Calculated properties

α-AlF3 [R-3c], Br on F's site | HSE06 | distance from the Br atom to its nearest neighbour, F (charge +3): 1.98 Å | displacement of the Br atom from the lattice site (charge +3): 1.47 Å | distance from the Br atom to its nearest neighbour, F (charge +2): 2.01 Å | displacement of the Br atom from the lattice site (charge +2): 1.21 Å | distance from the Br atom to its nearest neighbour, Al (charge +1): 2.43 Å | displacement of the Br atom from the lattice site (charge +1): 0.87 Å